Calculated properties

formula; space group; theory; calculated bandgap energy [eV]; lab value
NaLiSeS; No. 156; PBE0; 2.36; -
dicopper oxide; No. 224; MS2; 0.68; band gap 2.2 eV (cuprite)
Mn4CoIr3Si4; Pm; LDA; 0.00; -
MgZr2O5; No. 63; HSE06@PBE; 6.47; -